Computed values

Compound	Space group	Theory	Rigidity modulus [GPa]	Modulus of elasticity [GPa]
HfFeGe2	Pbam	DFT (r2SCAN)	82	206
Ca₃YPt₄	I4/mmm, no. 139	DFT (r2SCAN)	35	93
Sc₃Co₂Ga₉	Immm, no. 71	DFT (r2SCAN)	70	172
Bi3TeSe3	P21/m	r²SCAN+rVV10	10	28
ScTe₅	Cmcm, no. 63	r²SCAN+rVV10	12	31
V₂Fe₇	P3̄m1, no. 164	DFT (r2SCAN)	93	236
InHf4N3	P63/mmc	DFT (r2SCAN)	122	303
Ti₈Si	I4/mmm, no. 139	DFT (r2SCAN)	50	133
thallium antimonide	C2/m, no. 12	r²SCAN+rVV10	11	29
Sc2Rh3Au3	P4mm	r²SCAN+rVV10	73	192
InAs₂Te	P4/mmm, no. 123	r²SCAN+rVV10	36	92
Y₂Ir₂Ge	Immm, no. 71	DFT (r2SCAN)	43	117
Nb₅C₄N	I4/m, no. 87	DFT (r2SCAN)	199	490
UNbC2	R-3m	DFT (r2SCAN)	140	346
Y2GaAs	Cmcm	r²SCAN+rVV10	50	123
Cu₃InO₆	Cmmm, no. 65	DFT (r2SCAN)	76	201